Calculated properties

Calculations on Au2Cu3 (I4/mmm) with PET-MAD-S 1.6 (machine-learned potential) yield a formation energy per atom of -0.03 eV/atom. Calculations on Sc$_2$SbO$_2$ (I4/mmm) with hybrid DFT (HSE06) (remark: doubtful: it includes the strain energy of another functional's geometry) yield a formation energy per atom of -2.76 eV/atom. Calculations on Cu2MnGeS4 (I-42m) with PET-OMat-S (machine-learned potential) yield a formation energy per atom of -0.42 eV/atom. With hybrid DFT (HSE06), we obtain for Ni$_2$AuSn (Amm2) (remark: doubtful: it includes the strain energy of another functional's geometry) a formation energy per atom of -0.04 eV/atom.